First-principles data

crystal & space group & case & functional & remark & surface energy per unit area [J/m²] \\
\hline
scandium hafnium oxide Sc$_{4}$Hf$_{3}$O$_{12}$ & #2 & (2$\bar{1}$0) facet & r2SCAN meta-GGA & - & 1.21 \\
Ba2Cu2S3 & C2/m & (20-1) surface & r2SCAN meta-GGA & - & 0.40 \\
potassium silver phosphide K$_{2}$AgP & #63 & (311) facet & r2SCAN meta-GGA & perhaps lowered by a distortion & 0.54 \\
zirconium tantalum nitride Zr$_{3}$TaN$_{2}$ & #63 & (011) facet & r2SCAN meta-GGA & - & 2.15 \\
RhIn$_{7}$Ag$_{8}$Te$_{8}$Se$_{8}$ & #5 & (22$\bar{1}$) facet & r2SCAN+rVV10 & - & 0.43 \\
silver copper indium telluride AgCu$_{7}$In$_{8}$Te$_{16}$ & #82 & (100) facet & r2SCAN meta-GGA & - & 0.34 \\
Zn$_{32}$O$_{15}$Se$_{16}$S & #82 & (110) facet & r2SCAN meta-GGA & - & 0.56 \\
Ba$_{6}$Al$_{2}$O$_{10}$ & #87 & (112) facet & r2SCAN+rVV10 & - & 0.75 \\
gallium aluminum oxide GaAlO$_{3}$ & #33 & (112) facet & r2SCAN meta-GGA & - & 1.58 \\
thallium silver oxide TlAgO$_{2}$ & #166 & (01$\bar{1}$2) facet & r2SCAN+rVV10 & - & 0.69 \\
Hf-Ta-Pd compound HfTaPd$_{6}$ & #194 & (20$\bar{2}$1) facet & r2SCAN meta-GGA & - & 1.99 \\
Ba-Pd-Ag compound Ba$_{6}$Pd$_{2}$Ag & #162 & (10$\bar{1}$2) facet & r2SCAN meta-GGA & - & 0.42 \\
hafnium molybdenum silicide Hf$_{2}$MoSi$_{2}$ & #127 & (111) facet & r2SCAN meta-GGA & - & 2.38 \\
Ca-Au-Bi compound Ca$_{2}$Au$_{2}$Bi & #65 & (131) facet & r2SCAN+rVV10 & - & 0.84 \\
Ga$_{2}$BaTe$_{2}$Se$_{2}$ & #66 & (011) facet & r2SCAN+rVV10 & - & 0.34 \\
Sc-Co-Al compound ScCoAl & #38 & (100) facet & r2SCAN meta-GGA & - & 1.66 \\